Calculated properties

formula	symmetry	method	E_f [eV per atom]
double perovskite Ba2YSbO6	Fm-3m	DFT-PBEsol	-2.77
Li₂HgSnTe₄	I4̄, no. 82	r2SCAN+rVV10	-0.55
Cs₃LaCl₆	Fm3̄m, no. 225	r2SCAN+rVV10	-2.46
KHfTiN3	Cmcm	DFT-HSE06	-1.37
Tl₃MoO₄(HSeO₃)·2H₂O	P1, no. 1	r2SCAN+rVV10	-1.22
CuBe₂Ta₃N₃	P3m1, no. 156	DFT-r2SCAN	-0.72
Ba15SrTi16O48	Cm	r2SCAN+rVV10	-3.49
Tl₂FeGaS₄	C2, no. 5	r2SCAN+rVV10	-0.59